DFT results

With PBE+D3(BJ), we obtain for ordered In$_{0.25}$Ga$_{0.75}$Te [P3m1] (+1.5% uniaxial strain along [1-100], other dimensions held) a mean distance to the nearest neighbour of 2.635 Å, a shortest distance from Ga to its first shell of neighbours of 2.448 Å and a longest distance from Ga to its first shell of neighbours of 2.720 Å.
Calculations on a 2D sheet of NbO$_{2}$ (+0.8% uniaxial strain along a shortest lattice vector) with PBEsol (remark: doubtful: the cells may differ in a second way, such as a distortion that only some of them made, so their differences needn't come from the stated change) yield a mean distance to the nearest neighbour of 2.055 Å, a shortest distance from O to its first shell of neighbours of 2.055 Å, a longest distance from O to its first shell of neighbours of 2.089 Å and a transverse strain in the plane of -0.557 %.